Calculated properties

AlCo2Si (space group Fm-3m, #225)
functional: r²SCAN
largest site-resolved magnetic moment: 0.74 μ_B
net magnetization: 0.33 T
absolute spin polarisation at the Fermi level: 56 %
energy gain of the FM state over the most stable alternative spin configuration: 59 meV per magnetic atom